Computed values

## PdSeS in P213
WC results
remark: doubtful: it includes the strain energy of another functional's geometry
energy of mixing ΔE_mix (reference states: PdSe₂ and PdS₂, both in space group Pa3̄): 18.16 meV per atom